| formula | space group | functional | density of states at the Fermi level [per eV per atom] |
|---|---|---|---|
| intermetallic Fe$_{2}$Ni | C2/m | r2SCAN | 0.81 |